Simulation summary

Task: estimate the PBE0@PBE result for alpha-trizinc diphosphide [#137].
Answer: calculated lowest direct bandgap 1.683 eV
As measured, it has a band gap of 1.5 eV (tetragonal, direct).

Task: estimate the AM05 result for Pb$_2$ZrSnO$_6$ [#225].
Answer: calculated lowest direct bandgap 2.520 eV